Calculated properties

Formula  Symmetry  Method  Calculated energy gap [eV]
Cs3AgGe4  No. 115  r²SCAN  0.66
In3PO4  No. 173  G0W0 with spin-orbit coupling  1.45